First-principles data

1. KF3 [R-3m]: PET-MAD-S 1.6 (machine-learned potential) arithmetic mean of the Voigt and Reuss shear moduli 11.76 GPa, polycrystalline Young's modulus (Hill) 31.08 GPa, elastic modulus C11 49.28 GPa, elastic modulus C12 21.11 GPa, elastic modulus C13 8.98 GPa, elastic modulus C33 88.46 GPa
2. WAu5 [Cmmm], at the lattice parameters of WIr5: PBEsol DOS within ~0.2 eV of EF 0.897 states/eV per atom
3. BaMgH2O2At2 [Cm]: PBEsol calculated VBM–CBM gap 2.28 eV
4. In3BNP3 [Cm]: PBEsol formation energy 0.05 eV/atom